DFT results

HSEsol predicts that trigonal Rh2In2Sn [P-3m1, no. 164] ((0001)-plane biaxial strain: +3%) has a calculated band gap of 0.0 eV.